DFT results

compound	space group	system	method	remark	result	experimental value
InTe	P63/mmc	sheet, 1 layer	PET-OMat-S+D3(BJ) (machine-learned potential)	-	formation energy -0.21 eV per atom	-
ZnPO3	#146	-	PBE+D3(BJ)	-	formation energy -1.50 eV per atom	-
Na3As-type Na3P	-	(0001)-oriented surface, d_slab = 4.4 Å	HSE06@PBE	doubtful: the k-mesh, or the interpolation on it, may be too coarse	electron affinity 1.97 eV	-
B2 MgAg	#221	-	PBEsol	-	lattice constant a 3.283 Å; density 6.202 g/cm³; mean distance to the nearest neighbour 2.843 Å; shortest distance between two atoms 2.843 Å	a = 3.31 Å (β, cP2), density 6.05 g/cm³ (beta', single crystal, 250 K)
Cs3NbAl2C3	P-62m	(10-10) surface, 5.4 Å film	PBE	-	work function 1.80 eV	-
Fe4Co	C2/c	(001) surface, 6.6 Å film	PBEsol	doubtful	mean distance to the nearest neighbour 2.287 Å; distance between the film's outermost nuclei 5.826 Å; shortest distance between two atoms 2.233 Å	-
rock salt YAs	#225	neutral V_Y, 32 atoms/cell	LDA	-	density of states within about 0.4 eV of the Fermi level 0.272 states/eV per atom	-
Cs2SnBrCl5	#107	-	PBEsol	-	lattice constant a 7.421 Å; lattice constant c 10.32 Å; density 3.749 g/cm³; mean distance to the nearest neighbour 2.743 Å; shortest distance between two atoms 2.445 Å	-
Si3CGe2	#8	As_C (site 2 of 2), on 1 of 6 sublattice sites	PBEsol	-	substitution energy -0.77 eV	-
In3P2As	#44	(010)-oriented surface, d_slab = 6.4 Å	PET-MAD-S 1.6+D3(BJ) (machine-learned potential)	-	surface energy 0.89 J/m²	-
Ca2PbO4	Pbam	(010) surface, 19.8 Å film	r2SCAN+rVV10	-	electron affinity 3.20 eV	-
InSb	-	(110) film, about 9 Å thick	r2SCAN+rVV10	-	theoretical band gap 0.94 eV	-
Mg2PCl	#187	(11-20)-oriented surface, d_slab = 11.2 Å	LDA	-	electron affinity 4.06 eV	-
Ba2TiNbO6	#65	N_O (next to 2 Ti), on 1 of 18 sublattice sites	PBEsol	-	substitution energy 3.37 eV	-
Ir3Pd2Ni3Si4	#6	-	SevenNet-0 (machine-learned potential)	-	shear modulus (Hill average) 34.28 GPa; Young's modulus (Hill average) 97.26 GPa; highest zone-centre vibration of the computed cell 414.9 cm⁻¹	-
Pb2ScNbO6	#38	neutral Cu_i, 30-site supercell, all Δμ = 0 relative to the elemental phases	r2SCAN+rVV10	-	formation energy 3.07 eV	-
Ga5AlP3As3	Pm	Si substituting for As (site 2 of 3), 1 in 6	PBEsol	-	substitution energy 1.57 eV	-
TiWO5	#31	(100)-oriented surface, d_slab = 9.5 Å	revPBE	-	electron affinity 5.05 eV	-
alpha-Al	-	(001)-oriented surface, d_slab = 10.0 Å	PBEsol	-	work function 4.15 eV	work function 4.41 eV (fcc, (001) face)
NbSe2	#194	two-dimensional crystal, 1-layer-thick film	PBE+D3(BJ)	-	density of states within about 0.2 eV of the Fermi level 0.692 states/eV per atom	-
CaNi2Si	#194	Zn_Ni, on 1 of 16 sublattice sites	PW91	-	density of states within about 0.4 eV of the Fermi level 0.530 states/eV per atom	-
Mg2CdZn3O6	P3m1	Ga substituting for Zn (site 1 of 3), 8.33% Ga	PBEsol	-	theoretical widest gap near the Fermi level 1.045 eV; theoretical gap between filled and empty levels 0.000 eV	-
Ti5CN4	#166	O_N (site 2 of 2), O doping level: 8.33%	PBE	-	density of states within about 0.4 eV of the Fermi level 0.389 states/eV per atom	-
Ga3AlAs2Bi2	#8	(010)-oriented surface, d_slab = 4.3 Å	PBE	-	electron affinity 3.69 eV	-